* MgCdZnO3 (P3m1), (11-20) surface, 4.7 Å film: DFT (PBE) surface energy 1.18 J/m²
* ordered Sn0.5Ge0.5(100) surface (C2/m), 5.4 Å slab: DFT (PBEsol) surface energy 0.45 J/m²
* HfTiO4 (C2/m), (100) surface, 15.1 Å film: DFT (PBE) (remark: doubtful: it includes the strain energy of another functional's geometry) surface energy 0.89 J/m²
* ordered Ba0.5Sr0.5F2(11-20) surface (R-3m), 6.5 Å slab: PET-MAD-S 1.6 (machine-learned potential) surface energy 0.57 J/m²
* InYN2(110) surface (P4/mmm), 9.5 Å slab: DFT (PBE) (remark: doubtful: it includes the strain energy of another functional's geometry) surface energy 0.73 J/m²
* MoGeSi(100) surface (I4mm), 8.2 Å slab: DFT (PBE) surface energy 2.22 J/m²
* SnBaGe2(001) surface (Cmcm), 7.8 Å slab: DFT-LDA surface energy 0.69 J/m²
* rocksalt InP(110) surface (Fm-3m), 9.7 Å slab: revPBE surface energy 0.52 J/m² [expt.: InP (F-43m): surface energy = 0.86 J/m² (single crystal, (110) face, indentation bend fracture)]
* CdZr3(111) surface (Pm-3m), 10.1 Å slab: PET-OMat-S (machine-learned potential) surface energy 1.43 J/m²
* AlCo(10-10) surface (R-3m), 6.2 Å slab: rev-vdW-DF2 (remark: doubtful: it includes the strain energy of another functional's geometry) surface energy 1.71 J/m²
* InGaAlAs3 (Imm2), (100) surface, 10.3 Å film: DFT-LDA (remark: doubtful: it includes the strain energy of another functional's geometry) surface energy 0.81 J/m²
* PdTeSe(11-20) surface (P3m1), 7.8 Å slab: DFT (PBE) (remark: doubtful: it includes the strain energy of another functional's geometry) surface energy 0.63 J/m²
* MoWTa(100) surface (I4mm), 6.4 Å slab: EAM (force field) surface energy 2.64 J/m²
* V2N3(10-10) surface (P-3m1), 9.6 Å slab: r2SCAN meta-GGA (remark: doubtful: it includes the strain energy of another functional's geometry) surface energy 2.23 J/m²
* PbSnS2 (Amm2), (010) surface, 8.2 Å film: PET-OMat-S (machine-learned potential) surface energy 0.22 J/m²
* NiCoIrSi6(100) surface (I4mm), 7.7 Å slab: SevenNet-l3i5 (machine-learned potential) surface energy 1.31 J/m²
* PdNiGeSi (P21/m), (001) surface, 18.0 Å film: DFT (PBEsol) surface energy 1.46 J/m²
* ordered Sn0.5Si0.5O2(010) surface (Cmmm), 9.6 Å slab: rigid-ion Morse (force field) surface energy 2.02 J/m²
* ordered Ge0.5Si0.5O2(010) surface (Cmmm), 12.3 Å slab: DFT (PBEsol) surface energy 1.14 J/m²
* wolframite-type NbScO4(001) surface, 7.6 Å slab: DFT (PBE) (remark: doubtful: it includes the strain energy of another functional's geometry) surface energy 1.20 J/m²
* Mo2WNb2(0001) surface (R-3m), 9.2 Å slab: DFT (PBEsol) surface energy 3.50 J/m²
* InAlGaP3(11-20) surface (P3m1), 4.0 Å slab: DFT (PBEsol) surface energy 0.66 J/m²
* TiNbAl6 (C2/m), (010) surface, 3.8 Å film: r2SCAN meta-GGA (remark: doubtful: it includes the strain energy of another functional's geometry) surface energy 2.01 J/m²
* RuWO4(100) surface (Cmmm), 10.1 Å slab: DFT (PBEsol) surface energy 1.73 J/m²